DFT results

PBE predicts that InAlNSb (R3m) (remark: doubtful) has a mean Fermi velocity ⟨vF⟩ of 4.076 10⁵ m/s.

PBEsol predicts that rhombohedral CoOPtSe (R3m) (+1.6% (0001) biaxial strain, out-of-plane dimension fixed) has a mean Fermi velocity ⟨vF⟩ of 3.241 10⁵ m/s, a strain energy of 5.266 meV atom⁻¹ and an average in-plane stress (σxx + σyy)/2 (tensile > 0) of 4.420 GPa.